Q: What does LAK on r2SCAN geometries give for an O vacancy with one H 2.3 Å away (charge 0; as H on metal; the missing O was bonded to 2 In and 1 Ga; the metals nearest to the vacant site are Ga at 1.6 Å, In at 1.9 Å, In at 3.3 Å, In at 3.4 Å and Ga at 3.6 Å) in amorphous multicomponent oxide with In, Ga and Zn cations in a mole ratio of 2:3:1 (remark: not checked against measurements; a learned potential made the glass; this form is never the stable one in HSE06)?
A: The rms EPR linewidth ΔB_rms (whole pattern, In, Ga and H hyperfine structure) is 194.2 mT, the root-mean-square width of the entire electron spin resonance spectrum arising from indium, gallium and hydrogen hyperfine interactions (neglecting the nucleus that broadens it most) is 38.8 mT and the spin participation ratio (as a fraction of a cell of about 170 atoms) is 0.045.

Task: estimate the r2SCAN meta-GGA result for a Ga atom (bonded to 4 O; 2.75 Å from the defect) at interstitial H (charge -1; as a hydroxyl; nearest metals Ga at 2.2 Å, Ga at 2.7 Å, Ga at 2.7 Å, Ga at 2.8 Å and In at 3.0 Å) in amorphous In-Ga-Zn oxide (In:Ga:Zn = 1:4:1) (remark: not checked against measurements; a learned potential made the glass; metals trap two of the electrons, and in HSE06 such forms are almost never as stable as charge +1; includes a lasting rearrangement of the glass; without the cell's charged background, about 0.2 eV higher per unit of positive charge; with the core hole its sign may differ).
Answer: initial-state Ga 1s core-level shift (CLS) from the mean Ga binding energy in the defect-free film 0.15 eV and initial-state Ga 1s core-level shift (CLS) from the same atom's binding energy in the pristine structure -0.18 eV

Q: What does r2SCAN+rVV10 give for Ti_2 on a bare (110)-oriented rutile TiO2 substrate (lowest-energy structure found, unreacted with the surface) (remark: this method missed its lab check; the intact adatom is only metastable; rests on an intact structure that is metastable against reacting with the surface; depends on the slab's thickness)?
A: The cluster binding energy per atom vs. separated adatoms on the surface (positive = bound) is -0.22 eV and the dissociation energy for loss of one atom as an isolated adatom is -0.44 eV.

Task: estimate the PBEsol on HSE06 geometries result for a regular C-C bond with added NH (charge +1; spin moment 1 μB; 0.1 Å into the 4H-SiC from the interface at the Si face (0001) of 4H-SiC; nearest its centre are C at 0.8 Å, N at 0.9 Å and H at 1.3 Å) in a stack of model 4 of SiO2 on polar 4H-SiC surfaces (remark: atoms' shifts narrowly missed their lab check; one small model of the interface; a bond of the stack has broken; the named bond stays whole, and another breaks).
Answer: initial-state contribution to the defect-induced Si 2p binding-energy shift of an atom 3.8 Å from the defect's center 0.54 eV and initial-state contribution to the defect-induced Si 2p binding-energy shift of an atom 4.2 Å from the defect's center 0.53 eV

Q: What does GGA-PBEsol give for the band of the antisymmetric deformation of CH3 bonded to Ir (mixed with the umbrella of CH3 bonded to N; antisymmetric deformation of CH3 bonded to Si; 2 modes per cell) at the reacting site after the step SiMe3* → SiMe2* + Me* (earlier: SiMe3(NMe2) dissociates at its bond to NMe2) on Ir(111) with no preadsorbed species (lateral cell size 1.0 nm²) (remark: not checked against measurements; the product may have lower forms)?
A: The integrated IR absorption intensity per cell, polarised along the surface normal is 1.5 km/mol.

Task: estimate the PBEsol on r2SCAN geometries result for a single interstitial In atom in a-Zr2Al2O7 (average of the lowest-energy sites of the cells) (remark: not checked against measurements; a learned potential made the glass; charge or spin leaves the guest in some cells).
Answer: (+1/0) thermodynamic transition level above the valence band edge 3.24 eV

Task: estimate the HISS result for S_{N}–Va_{Ga} in α-gallium nitride (net magnetization 3 μB (q = +1), 2 μB (q = 0), metastable geometry for q = 0) (remark: the spin is unsure; such values missed their lab check).
Answer: Franck–Condon relaxation energy in charge state +1 after a vertical transition from charge state 0 0.69 eV, Huang–Rhys factor on the q = +1 potential energy surface, starting from the q = 0 structure 16, effective vibrational energy ħΩ of the charge +1 state along the +1/0 configuration coordinate 38 meV, Franck–Condon relaxation energy in charge state 0 after a vertical transition from charge state +1 0.71 eV, Huang–Rhys factor on the q = 0 potential energy surface, starting from the q = +1 structure 16 and effective vibrational energy ħΩ of the charge 0 state along the +1/0 configuration coordinate 40 meV

Q: What does r2SCAN meta-GGA give for an O atom (bonded to 1 In and 2 Ga; 3.03 Å from the defect) at interstitial H (charge -1; as H on metal; nearest metals Ga at 1.8 Å, In at 2.0 Å, In at 2.7 Å, Ga at 3.2 Å and In at 3.4 Å) in indium gallium oxide (amorphous, 1 In per 2 Ga) (remark: such values missed their lab check; a learned potential made the glass; usually not the lowest form at this charge)?
A: The ¹⁷O quadrupole coupling constant (C_Q) is 4.67 MHz and the quadrupole asymmetry parameter η is 0.47.

Q: What does PBEsol on r2SCAN geometries give for one impact of a neutral 35 eV Ar atom on non-crystalline SiO2 with F, in reconstructed form (incidence normal to the surface, impact site 0.1 Å from the uppermost Si atom, passing 0.89 Å from F sitting 0.8 Å above the top and 0.10 Å from Si sitting 0.4 Å below the top, target at 0 K, taken at the strongest force on the projectile) (remark: not checked against measurements; one trajectory, not a mean; a learned potential made the glass)?
A: The potential energy with respect to the substrate at rest and the projectile at infinite separation is 8.56 eV.

Task: estimate the HSE06 on r2SCAN+rVV10 geometries result for polar o-Hf0.5Zr0.5O2 with 12.5% of the cations replaced by Ti ((001) epitaxial film, biaxial strain of 0%, alloy modelled by one Hf14Zr14Ti4O64 SQS, spatially uniform switching by oxygen transit through the metal planes, via Pbcm).
Answer: calculated band-gap energy (at the transition state) 4.63 eV

Q: What does r2SCAN meta-GGA give for Ta at the Σ3 (112)[1-10] symmetric tilt grain boundary in bcc W (one solute atom per 0.74 nm²) (remark: this method missed its lab check)?
A: The impurity segregation energy from substitutional solution in bulk tungsten, energetically most favourable site (negative if bound) is 0.02 eV.

Task: estimate the RPBE result for diffusion of the interstitial C along the coincidence interface of tetragonal WSi2(110) with Ta-terminated WC-type TaN(0001) (4:9 lattice match, 0.2° rotation, strains of 3.1% and 2.3% in TaN) (remark: the same calculation in r2SCAN missed its lab check; an idealized interface).
Answer: Em along [-111] 1.97 eV, Em (in-plane, ⊥ [-111]) 2.11 eV, lowest activation energy for migration along the boundary minus that in the bulk 1.17 eV and migration barrier in the easiest direction minus the bulk's, plus the segregation energy -2.86 eV